formula  space group  system  theory  volume [Å³ per atom]
Fr₂PIBr₄  I4mm, no. 107  -  PET-MAD-S 1.6 (machine-learned potential)  41
ordered LiTlS₀.₅Te₁.₅  C2, no. 5  -1% (001) biaxial strain  MACE-MPA-0 (machine-learned potential)  31